* monoclinic HfO2 (P21/c, no. 14), Ti_Hf–V_O, on the O site with 3 Hf neighbours at a mean 2.08 Å, net spin 0 μB at charge +2 and 1 μB at charge +1: HSE06 (remark: such energies were too low in their lab check) vertical PL energy, conduction band electron captured by the defect at q = +2 1.59 eV, optical ionization energy (vertical) for electron detrapping from charge +1 3.67 eV